Calculated properties

Formula  Case  Method  Remark  Result
cyclo[C(O)CCH$_{2}$CH$_{2}$CHCCH$_{2}$CH$_{2}$] surface species on platinum (111)  -  RPBE//rev-vdW-DF2  the same calculation in rev-vdW-DF2 missed its lab check  formation energy referenced to gas-phase H$_{2}$O, CH$_{4}$ and H$_{2}$ 11.11 eV
Cu(CF2C(O)CHC(CF3)O)(hfac) adsorbed on Al/Cu-terminated η2-CuAl(001) (axes b < c < a)  hfac: hexafluoroacetylacetonate  RPBE//rev-vdW-DF2  the same calculation in rev-vdW-DF2 missed its lab check; some starts fell apart, so it may be short-lived  ΔE$_{form}$, energy zero set by solid Cu and H$_{2}$O, CH$_{4}$, HF and H$_{2}$ gases 20.50 eV
interstitial O near the interface of amorphous HfO2 on amorphous Al2O3  3.1 Å into the amorphous HfO2 from interface 1, bonded to 2 Hf + 1 O at charge +2, bonded to 3 Hf at charge -2, Fermi level at the VBM of amorphous HfO2, against O2 molecules  DFT (r2SCAN)  one site in one model; includes a wider rearrangement of the stack; the defect moves or rebonds away from this site; not converged with the cell's size; not checked against measurements  ΔE$_{f}$, charge state 0 0.43 eV; ΔE$_{f}$, charge state -1 1.25 eV
MeCp-precovered Ir(211) (1.6 ligands/nm²) with adsorbed NH$_{2}$NH  surface cell area 1.82 nm²  r2SCAN+rVV10//rev-vdW-DF2  the same calculation in rev-vdW-DF2 missed its lab check on clean surfaces  formation energy referenced to gas-phase NH$_{3}$ and H$_{2}$ 0.30 eV
HCO adsorbed on Mo(110) with a precoverage of 3.6 PF$_{3}$ nm⁻²  surface cell area 1.12 nm²  RPBE//rev-vdW-DF2  the same calculation in rev-vdW-DF2 missed its lab check on clean surfaces  formation energy referenced to gas-phase CH$_{4}$, H$_{2}$O and H$_{2}$ 0.89 eV; adsorption energy relative to that on the clean surface (positive = destabilized) -0.07 eV
F_i defect in amorphous Ga-Zn oxide, cation ratio Ga:Zn = 5:1  at a site where it rests at charge -1 as a fluoride ion, with F bonded to Ga at 2.09 Å, Ga at 2.10 Å, Ga at 2.23 Å, Ga at 2.30 Å, Fermi level at the conduction band minimum, against ½F2  hybrid DFT (HSE06)  a learned potential made the glass; not checked against measurements; one site in one model  ΔE$_{f}$ (charge -1) -3.53 eV
interstitial Si near the interface of Si4O5N2 on Si(001)  0.3 Å into the amorphous Si4O5N2 from interface 1, bonded to 1 N + 3 Si at charge +2, bonded to 1 O + 2 Si at charge -2, Fermi level at the VBM of Si, against Si  hybrid DFT (HSE06)  one site in one model; includes a wider rearrangement of the stack; a charge may be bound only by the small cell; not checked against measurements  ΔE$_{f}$, charge state -1 3.23 eV
atomic H adsorbed on Al/Rh-terminated RhAl(110) precovered with 8.9 CH$_{3}$ per nm²  surface cell area 1.01 nm²  r2SCAN+rVV10//rev-vdW-DF2  the same calculation in rev-vdW-DF2 missed its lab check on clean surfaces  E$_{f}$ [reference species: H$_{2}$(g)] -0.26 eV; adsorption energy relative to that on the clean surface (positive = destabilized) 0.34 eV